Computed values

formula & symmetry & system & functional & largest local d moment surviving at long times in the paramagnet [μB] & max. d-shell μ_inst [μB] \\
\hline
VTaCoSi2 & I-4m2 & on the lattice of ZrTaCoSi2 & PBEsol+DMFT & 2.492 & 2.905 \\
Co2K5S4Br & I4mm & - & PBEsol+DMFT & 2.782 & 2.827 \\